Computed values

1. HfNbGeC (P-3m1): r²SCAN abs. cross section per particle volume (small sphere in water, 400–700 nm) 13 μm²/μm³, abs. cross section per particle volume (small sphere in water, 700–1350 nm) 5.8 μm²/μm³